First-principles data

PBEsol run on strontium tungsten oxide (Sr3W2O9) (space group R-3m, #166) finished: G_Hill = 66.07 GPa, VRH Young's modulus = 167.9 GPa, C11 = 239.2 GPa, C12 = 77.87 GPa, C13 = 69.36 GPa
PET-MAD-S 1.6 (machine-learned potential) run on NbWV2Ge2 (space group P4mm) (remark: doubtful: the cell is unstable against strain in DFT) finished: G_Hill = 47.18 GPa, VRH Young's modulus = 130.9 GPa, C11 = 224.8 GPa, C12 = 222.7 GPa, C13 = 117.0 GPa, C33 = 376.5 GPa
PET-OMAD-S+D3(BJ) (machine-learned potential) run on Hf3S4Se2 (space group Cm, #8) finished: G_Hill = 32.52 GPa, VRH Young's modulus = 78.73 GPa, maximum phonon frequency at Γ (simulation cell) = 320.4 cm^-1, ν (Hill average) = 0.210
SevenNet-0 (machine-learned potential) run on Mg-Sc-Cu compound Mg3Sc4Cu (space group P4/mmm, #123) (remark: doubtful: it relaxed to a cell whose proportions differ from the given one's by over 8%) finished: G_Hill = 15.71 GPa, VRH Young's modulus = 43.40 GPa, C11 = 80.84 GPa, C12 = 58.85 GPa, C13 = 55.22 GPa, C33 = 61.00 GPa